crystal & functional & segregation energy from the bulk [eV] & shift of the electron barrier [eV] \\
\hline
B_Si defect coordinated to 2 Ti and 3 Si at site 1 in plane 1 of Si/a-Ti$_{0.50}$Si$_{0.50}$ junction sample 13 & r2SCAN (our DFT code, unrelaxed) & -0.49 & 0.105 \\
amorphous Ti$_{0.50}$(Si,Ge)0.50 contact to Si$_{0.5}$Ge$_{0.5}$ with P replacing Ge in the film (wide sample 4, site 6, neighbouring atoms 5 Ti, 1 Ge and 1 Si) & HSE06 (VASP, unrelaxed) & -1.04 & -0.004 \\